At the r²SCAN+rVV10 level, m-HfO2 (P21/c) with Zr on 25% of cation sites, arranged so the dopants fill neighbouring cation planes in turn, the planes normal to the polar phase's b axis (Hf24Zr8O64 periodic cell, no epitaxial constraint, relaxed lattice) shows a mean atomic charge of Zr from Bader analysis of 2.68 e, a mean atomic charge of Hf from Bader analysis of 2.72 e and a mean atomic charge of O from Bader analysis of -1.36 e.
At the r²SCAN+rVV10 level, the orthorhombic antipolar polymorph of ZrO2 with Pbca symmetry (at its own relaxed lattice constants) shows a mean atomic charge of Zr from Bader analysis of 2.69 e and a mean atomic charge of O from Bader analysis of -1.35 e.
According to r²SCAN+rVV10, Zr-doped t-HfO2 (P42/nmc) at 50% of cation sites, with dopants filling successive neighbouring cation planes perpendicular to the polar-phase b axis (Hf16Zr16O64 periodic cell, no epitaxial constraint, relaxed lattice) has a mean atomic charge of Zr from Bader analysis of 2.70 e, a mean atomic charge of Hf from Bader analysis of 2.74 e and a mean atomic charge of O from Bader analysis of -1.36 e.
At the r²SCAN+rVV10 level, centrosymmetric orthorhombic (Pbcn) HfO2 with Zr dopants on 75% of the metal sites (0 GPa, Zr24Hf8O64 quasirandom supercell, single configuration) shows a mean atomic charge of Zr from Bader analysis of 2.70 e, a mean atomic charge of Hf from Bader analysis of 2.74 e and a mean atomic charge of O from Bader analysis of -1.36 e.
According to r²SCAN+rVV10, tetragonal (P42/nmc) ZrO2 with S on 3.12% of the anion sites (stress-free, Zr32O62S2 cell) (remark: the tetragonal cell is distorted, and is tetragonal only on average) has a mean atomic charge of Zr from Bader analysis of 2.67 e, a mean atomic charge of O from Bader analysis of -1.34 e and a mean atomic charge of S from Bader analysis of -1.11 e.
According to r²SCAN+rVV10, N-doped monoclinic ZrO2 (P21/c) with N on 3.12% of anion sites and charge-compensating vacancies on 1.56% of O sites (epitaxially constrained to the polar phase's +2% biaxially strained (111) plane, in its own most stable orientation, Zr32O61N2 cell) has a mean atomic charge of Zr from Bader analysis of 2.66 e, a mean atomic charge of N from Bader analysis of -1.68 e and a mean atomic charge of O from Bader analysis of -1.34 e.